Simulation summary

When the gas-phase oxidative addition of CH3CH2I to Rh(Me-amd)(CO), giving Rh(Me-amd)(C2H5)I(CO) (Me-amd: N,N'-dimethylacetamidinate) is calculated with ωB97X-D3(BJ), the C–I distance in the product (broken bond) is 3.50 Å, the MBO of the broken C–I bond in the product is 0.00, the Rh-C distance in the product (new bond) is 2.04 Å, the Mayer bond index for the Rh-C bond formed in the product is 1.08, the Rh-I distance in the product (new bond) is 2.59 Å and the Mayer bond index for the Rh-I bond formed in the product is 0.92.